1. the reaction Ir(MeCp)(cod)* → Ir(MeCp)* + cod* on Ir(111) precovered with 5.0 O per nm², 1.61 nm² cell, cod: 1,5-cyclooctadiene: r2SCAN+rVV10//rev-vdW-DF2 (remark: the same calculation in rev-vdW-DF2 missed its lab check on clean surfaces' barriers; the barrier may be too high, as the path starts above the reactants' lowest state; DFT didn't follow the whole path; the clean surface's value is doubtful) coverage-induced shift of the transition-state energy from its clean-surface value, both relative to the gas phase 0.22 eV
2. the reaction Rh(C2H4)2(Cp)* → Rh(cyclo[CCHCHCHCH])(C2H4)2* + H* on Rh(211) precovered with 7.9 NH per nm², 1.78 nm² cell: RPBE//rev-vdW-DF2 (remark: the clean surface was searched harder than the layer; it binds differently on the clean surface; the clean surface's value is doubtful) coverage-induced shift of the transition-state energy from its clean-surface value, both relative to the gas phase 1.38 eV
3. SiH₂I₂* dissociation to SiHI₂* and H* on the Co/Si-terminated CoSi(100) surface at a preadsorbed CH₂CHCH₂ coverage of 3.4 nm⁻², 1.17 nm² cell: rev-vdW-DF2 (remark: this method missed its lab check on clean surfaces' barriers; the layer rearranges into a higher form than its reference, and a lower one may exist; the clean surface's value is doubtful) coverage-induced shift of the transition-state energy from its clean-surface value, both relative to the gas phase 0.41 eV
4. reaction H2* → 2 H* on Si-terminated IrSi(011) (axes b < a < c) precovered with 7.6 Si per nm², 1.57 nm² cell: optB88-vdW//rev-vdW-DF2 (remark: the same calculation in rev-vdW-DF2 missed its lab check on clean surfaces' barriers; the clean surface was searched harder than the layer; the clean surface's value is doubtful; it binds differently on the clean surface) coverage-induced shift of the transition-state energy from its clean-surface value, both relative to the gas phase -0.06 eV
5. reaction Ru(cymene)(chd)* → Ru(cyclo[C(C(CH3)2)CHCHC(CH3)CHCH])(chd)* + H* on Ru(0001) precovered with 7.5 O per nm², 1.59 nm² cell, chd: 1,3-cyclohexadiene, cymene: p-cymene: RPBE//rev-vdW-DF2 (remark: it binds differently on the clean surface) coverage-induced shift of the transition-state energy from its clean-surface value, both relative to the gas phase -0.08 eV
6. reaction MoO2(acac)2* → MoO2(CH3C(O)CC(CH3)O)(acac)* + H* on Mo(110) precovered with 9.1 NH per nm², 1.75 nm² cell, acac: acetylacetonate: optB88-vdW//rev-vdW-DF2 (remark: the same calculation in rev-vdW-DF2 missed its lab check on clean surfaces' barriers; the layer has a lower arrangement that the search missed; the layer rearranges into a higher form than its reference, and a lower one may exist) coverage-induced shift of the transition-state energy from its clean-surface value, both relative to the gas phase 1.41 eV
7. elementary step SiCl₄* → SiCl₃* + Cl* on the Si termination of Mo₃Si(110) at 11.8 nm⁻² N precoverage, 1.35 nm² cell: r2SCAN+rVV10//rev-vdW-DF2 (remark: the same calculation in rev-vdW-DF2 missed its lab check on clean surfaces' barriers; the layer has a lower arrangement that the search missed; the surface itself rearranges; counts from the reactant's rearranged layer; may include a further rebuilding of the surface; the clean surface's value is doubtful) coverage-induced shift of the transition-state energy from its clean-surface value, both relative to the gas phase -0.05 eV
8. the reaction Si3H8* → SiH3SiH2SiH2* + H* on Si-terminated tetragonal WSi2(112) precovered with 9.6 CO per nm², 1.24 nm² cell: rev-vdW-DF2 (remark: this method missed its lab check on clean surfaces' barriers; the layer has a lower arrangement that the search missed; the surface itself rearranges; counts from the reactant's rearranged layer; the top may be too high, as its layer is in a higher form than the reactant's; the search may have missed a lower arrangement of the layer; may include a further rebuilding of the surface; the layer is metastable; only an estimate, as no saddle converged; it binds differently on the clean surface; the top lies below the separated reactants or products) coverage-induced shift of the transition-state energy from its clean-surface value, both relative to the gas phase 0.98 eV
9. the reaction H2* + Cl* → HCl* + H* on Ru/Si-terminated CsCl-type RuSi(110) precovered with 8.2 Cl per nm², 0.97 nm² cell: RPBE//rev-vdW-DF2 (remark: the layer has a lower arrangement that the search missed; the surface itself rearranges; the layer rearranges into a higher form than its reference, and a lower one may exist; the search may have missed a lower arrangement of the layer; it binds differently on the clean surface) coverage-induced shift of the transition-state energy from its clean-surface value, both relative to the gas phase 1.53 eV
10. SiH₂Cl₂* dissociation to SiH₂Cl* and Cl* on the Ni/Si-terminated NiSi(111) surface at a preadsorbed PF₃ coverage of 2.6 nm⁻², 1.16 nm² cell: r2SCAN+rVV10//rev-vdW-DF2 (remark: the same calculation in rev-vdW-DF2 missed its lab check on clean surfaces' barriers; the saddle is mainly another motion than the bond's breaking; the clean surface's value is doubtful) coverage-induced shift of the transition-state energy from its clean-surface value, both relative to the gas phase 0.29 eV
11. reaction CH3* → CH2* + H* on Si-terminated MnP-type RhSi(011) (axes b < a < c) precovered with 8.8 CH3 per nm², 1.58 nm² cell: optB88-vdW//rev-vdW-DF2 (remark: the same calculation in rev-vdW-DF2 missed its lab check on clean surfaces' barriers; the layer has a lower arrangement that the search missed; counts from the reactant's rearranged layer; the search may have missed a lower arrangement of the layer) coverage-induced shift of the transition-state energy from its clean-surface value, both relative to the gas phase 0.78 eV
12. elementary step Al(CH₃)₂Cl* → Al(CH₃)₂* + Cl* on the Al termination of Al₃Ta(110) at 8.6 nm⁻² C precoverage, 1.4 nm² cell: r2SCAN+rVV10//rev-vdW-DF2 (remark: the same calculation in rev-vdW-DF2 missed its lab check on clean surfaces' barriers; the layer has a lower arrangement that the search missed; the surface itself rearranges; may include a further rebuilding of the surface; the clean surface was searched harder than the layer; the clean surface's value is doubtful; further bonds break past the saddle) coverage-induced shift of the transition-state energy from its clean-surface value, both relative to the gas phase -1.85 eV
13. splitting of adsorbed Si₃H₈ into adsorbed SiH₃SiHSiH₃ and one hydrogen adatom on Si-terminated NiSi₂(111) with silicon predeposited at an areal density of 15.6 atoms/nm², 1.15 nm² cell: RPBE//rev-vdW-DF2 (remark: it binds differently on the clean surface) coverage-induced shift of the transition-state energy from its clean-surface value, both relative to the gas phase 0.17 eV
14. reaction Si3H8* → SiH3SiH2* + SiH3* on Si-terminated PtSi(011) (axes b < a < c) precovered with 15.8 Si per nm², 1.58 nm² cell: r2SCAN+rVV10//rev-vdW-DF2 (remark: the same calculation in rev-vdW-DF2 missed its lab check on clean surfaces' barriers; the search may have missed a lower arrangement of the layer; the clean surface was searched harder than the layer) coverage-induced shift of the transition-state energy from its clean-surface value, both relative to the gas phase 0.56 eV
15. reaction Si2Cl6* → SiCl2SiCl3* + Cl* on Si-terminated tetragonal MoSi2(112) precovered with 3.0 (Cp) per nm², 1.65 nm² cell: RPBE//rev-vdW-DF2 (remark: the layer rearranges into a higher form than its reference, and a lower one may exist; the search may have missed a lower arrangement of the layer; the clean surface's cell may differ in width; the clean surface's value is doubtful; it binds differently on the clean surface) coverage-induced shift of the transition-state energy from its clean-surface value, both relative to the gas phase 0.84 eV
16. the reaction SiH3CH3* → CH3* + SiH3* on Si-terminated CoSi2(111) precovered with 5.4 CH3 per nm², 1.12 nm² cell: RPBE//rev-vdW-DF2 (remark: the surface itself rearranges; it binds differently on the clean surface) coverage-induced shift of the transition-state energy from its clean-surface value, both relative to the gas phase 0.34 eV